Calculated properties

| compound | space group | case | functional | result |
|---|---|---|---|---|
| GeSe | - | sheet | PBE | lattice constant a 3.979 Å; lattice constant b 4.243 Å; mean distance to the nearest neighbour 2.539 Å; height between the outermost atoms 2.616 Å; shortest distance from Se to its first shell of neighbours 2.539 Å; longest distance from Se to its first shell of neighbours 2.666 Å |
| Sr<sub>2</sub>ZrHfO<sub>6</sub> (strontium zirconium hafnium oxide) | P4/mmm, no. 123 | at p = 8 GPa | r²SCAN | lattice constant a 4.070 Å; lattice constant c 8.142 Å; density 6.660 g/cm³; mean distance to the nearest neighbour 2.198 Å; shortest distance from Zr to its first shell of neighbours 2.035 Å; longest distance from Zr to its first shell of neighbours 2.050 Å |